DFT results

Compound	Space group	Functional	Energy separation between the two highest valence bands [eV]
C4H8ErNO8	P21, monoclinic	r²SCAN+rVV10	0.00
Ag3AlGa2Se6	I-4, tetragonal	r2SCAN	0.10
C13H14Cl2N4OZn	P2/c, monoclinic	r²SCAN+rVV10	0.00
strontium zinc oxysulfide	Cmc21, orthorhombic	r2SCAN	0.00
strontium stannate	Imma, orthorhombic	r2SCAN	0.14
dinitrogen tetroxide	P21/c, monoclinic	r²SCAN+rVV10	0.15
AtFRb	I4/mmm, tetragonal	r²SCAN+rVV10	1.11
Br6K2RbTl3	C2/m, monoclinic	r²SCAN+rVV10	0.06
Cl5In2MgRb	Immm, orthorhombic	r²SCAN+rVV10	0.65
AgBa2GaSe5	Cmc21, orthorhombic	r²SCAN+rVV10	0.09
AlPS2Se2	P1, triclinic	r²SCAN+rVV10	0.47
FO3SeY	P21/m, monoclinic	r2SCAN	0.00